Computed values

| Compound | Case | Method | Remark | net Ru gain per ALD cycle at a substrate temperature of 300 °C [atoms/nm²] | net Ru gain per ALD cycle at a substrate temperature of 400 °C [atoms/nm²] |
|---|---|---|---|---|---|
| Ru(acac)2(CO)$_{2}$/H$_{2}$O thermal ALD process for Ru on Ru(10$\bar{1}$1) | doses: 10 Pa for 2 s then 100 Pa for 10 s, with 5 s purges, acac: acetylacetonate | a mean-field microkinetic model on optB88-vdW//rev-vdW-DF2 (worse than guessing on published processes) | this model missed its lab check; the precursor already loosens a ligand as it lands; the model has no sink for the precursor's carbon, so any that stays limits growth; self-limited growth | 3.0 | 3.7 |